crystal; space group; functional; result
monoclinic MnZnGe2O6; C2/c; r²SCAN+U shifted to the HSE06 gap; "refractive index at 589 nm for light polarized at 18° to a 1.83; RI at 589 nm (along b) 1.84; refractive index (589 nm, 38° from c) 1.86"
cubic Cr4TaSc; F-43m; r2SCAN meta-GGA; "free-carrier plasma frequency 3.96 eV; √⟨v_F²⟩ 4.47 ×10⁵ m/s; ρ·λ 14.7 ×10⁻¹⁶ Ω m²"
cubic SnPdMgLi; F-43m; r2SCAN meta-GGA; "small-sphere absorption in water over the 400–700 nm range 17 μm²/μm³; small-sphere absorption in water over the 700–1350 nm range 12 μm²/μm³"
tetragonal Pd4MgBa2Sb3; P-4m2; r2SCAN meta-GGA; formation energy per atom -0.9 eV per atom
monoclinic Mg2O5S; C2/m; r2SCAN meta-GGA; "modulus of rigidity (G) 36.2 GPa; modulus of elasticity in tension 91.5 GPa; Poisson's ratio 0.26; volumetric mass density 2.64 g cm⁻³; incompressibility K 51.3 GPa; A^U 3.4"
Sc3IrGa3Si2; P-62m; r2SCAN meta-GGA; "Sc 3d projected DOS at the Fermi level (states/eV per Sc atom) 0.45; Ir 5d projected DOS at the Fermi level (states/eV per Ir atom) 0.17; Ga 4s projected DOS at the Fermi level (states/eV per Ga atom) 0.011; Ga 4p projected DOS at the Fermi level (states/eV per Ga atom) 0.11; Si 3p projected DOS at the Fermi level (states/eV per Si atom) 0.060"
orthorhombic CdRbCsBr4; Ama2; r²SCAN+rVV10; electron band mass 0.48 mₑ
tetragonal Cu3BiSr2O6; P4/mmm; r2SCAN meta-GGA; "nearest-neighbour bond length d(Cu–O) 1.79 Å; nearest-neighbour bond length d(Bi–O) 2.49 Å; nearest-neighbour bond length d(Sr–O) 2.74 Å"
tetragonal Ga4InCuTe8; P-42m; r²SCAN+rVV10; "occupation n_3d per Cu atom 9.8; DOS-weighted average of E − E_VBM over occupied Cu 3d states -1.97 eV; occupation n_5s per In atom 1.1; DOS-weighted average of E − E_VBM over occupied In 5s states -6.60 eV; occupation n_5p per In atom 1.8; occupation n_4s per Ga atom 1.2"
tetragonal AuHfLi; P4/nmm; r2SCAN meta-GGA; average interband ε₂ between 800 and 2500 nm 17
monoclinic VRb3O3S; P2_1/m; r2SCAN meta-GGA; electron band mass 5.50 mₑ
orthorhombic SnPbCd2Cs4; Amm2; r2SCAN meta-GGA; mean atomic volume 47 Å3/atom
orthorhombic Cu3Sr2O5; Immm; r²SCAN shifted to the HSE06 gap; "calculated absorption onset energy minus bandgap 0.52 eV; direct absorption edge (α = 10 μm⁻¹) 3.04 eV; α_dir(589 nm) 0.00 per μm; ideal solar conversion efficiency of a 0.5 micron thick PV cell without phonon-assisted absorption 4.2 %"
CeY2PuO8; Pmmm; r2SCAN meta-GGA; "electron density-of-states effective mass 6.1 mₑ; effective density of states for electrons at T = 300 K 3.7e+20 cm^-3; CB1–CB2 separation within the CBM spin channel 0.39 eV; hole effective mass 2.7 mₑ; hole density-of-states effective mass 3.4 mₑ; effective density of states in the valence band at 300 K 1.6e+20 cm^-3"
rhombohedral Ti3MnS6; R-3; HSE06 hybrid DFT; calculated bandgap energy 0.4 eV
monoclinic Sr2BaF8; Cm; r2SCAN meta-GGA; mean atomic volume 16 Å3/atom